Calculated properties

Ni3SnSi2 (Cmc21) by r²SCAN -> ρ_calc 7.05 g cm⁻³, decomposition energy (negative if stable) 67 meV/atom, cohesive energy 4.78 eV/atom, DOS(E_F) 0.28 per eV per atom
Sb4Te3 (R-3m) by r²SCAN+rVV10 -> ρ_calc 6.41 g cm⁻³, decomposition energy (negative if stable) 6 meV/atom, cohesive energy 2.76 eV/atom, DOS(E_F) 0.03 per eV per atom
FeCo2B (Pnma) by PBE -> ρ_calc 8.02 g cm⁻³, decomposition energy (negative if stable) 17 meV/atom, cohesive energy 5.52 eV/atom, DOS(E_F) 1.02 per eV per atom
MgMnF4 (I41md) by r²SCAN+U+rVV10 -> ρ_calc 3.62 g cm⁻³, decomposition energy (negative if stable) 12 meV/atom
TaMnCo2As2 (Pmn21) by PBE -> ρ_calc 10.26 g cm⁻³, cohesive energy 4.98 eV/atom, DOS(E_F) 0.52 per eV per atom
Na5TlO4 (Pnc2) by r²SCAN -> ρ_calc 4.34 g cm⁻³, decomposition energy (negative if stable) 26 meV/atom, cohesive energy 3.20 eV/atom
CdThF6 (Pmma) by r²SCAN -> ρ_calc 7.66 g cm⁻³, cohesive energy 5.23 eV/atom
CsBeAuS2 (Cmme) by r²SCAN -> ρ_calc 5.49 g cm⁻³, decomposition energy (negative if stable) 22 meV/atom, cohesive energy 3.78 eV/atom